Simulation summary

compound & system & theory & remark & shortest bond length Ge-Ge [Å] & longest bond length Ge-Ge [Å] & bond length Ge-Ti (to the adsorbate) [Å] \\
\hline
bare Ge(100) p(2×2) surface with tilted dimers & surface Ge atom (bonded to 3 Ge, and to Ti of the adsorbate; 0.3 Å below the adsorbate-free surface's top heavy atom) beside the adsorbed product of the step Ti(NMe2)4 → Ti(NMe2)3* + NMe2*, adsorbate coverage of 0.78 per nm² & r2SCAN+rVV10 & the product may have lower forms & 2.47 & 2.50 & 2.59 \\